Simulation summary

Compound	Symmetry	System	Method	Remark	Dilute-limit defect resistivity per at.% of excess Hf, compensated by Hf antisites on the Al 2b sublattice [μΩ cm]
Al3Hf	I4/mmm	D022 structure	PBEsol + defect scattering theory	not checked against measurements; spin-orbit coupling would change it	8.28